Compound, Symmetry, System, Method, Remark, A_iso(⁵¹V) [MHz], b(⁵¹V) (A∥ = a + 2b) [MHz]
4H-SiC, P63mc, "Si on C's site next to vanadium (V, which isn't a vacancy) on Si's site, 4H polytype, charge 0, spin 1/2, on the quasi-cubic site of C and the quasi-cubic site of Si, about C1 symmetry, nucleus: V with 4 C at 1.90 to 2.40 Å and 2 Si at 2.28 to 2.61 Å, part of the defect and with the most spin", DD-PBE0 on HSE06 geometries, "transition-metal guests' couplings missed their lab check; the orbital term is left out, and may be large", -54.3, -79.7